According to DFT (r2SCAN), Nb₈Cu (space group #139) has a density of 8.567 g cm⁻³, a nearest-neighbor distance averaged over all atoms of 2.796 Å, an a-axis lattice constant of 9.618 Å, a c of 3.381 Å and a ⟨d⟩ from the Cu site to its 8 NNs of 2.789 Å.

According to hybrid DFT (HSE06), BaSn2Te3 (space group P-3m1) (P3m1 order with 33% unlike pairs) has a density of 5.838 g cm⁻³, a nearest-neighbor distance averaged over all atoms of 3.264 Å, an a-axis lattice constant of 4.647 Å and a c of 23.05 Å.